Computed values

Crystal, System, Method, Remark, Transition level above valence band of In0.5Ga0.5As (0/-1) [eV]
O interstitial adjacent to the As-terminated In0.5Ga0.5As(001)/Al2O3 interface, "3.1 Å into the In0.5Ga0.5As from interface 1, the upper As-terminated (001) face of In0.5Ga0.5As against Al2O3, bonded to 1 As + 1 Ga at charge 0, bonded to 1 Al + 1 Ga at charge -2", HISS, one site in one model; one charge is only metastable; not converged with the cell's size; its depth differs with its charge; the same calculation in HSE06 missed its lab check, 0.92